DFT results

At the r²SCAN level, Pd7Bi2 (P4_2/mnm) shows a real part of the dielectric function at 633 nm of -7.6 and an imaginary permittivity ε″ at 633 nm of 21.
According to r2SCAN+U, Fe13O15 (P-1) has an enthalpy of formation of -1.50 eV atom⁻¹.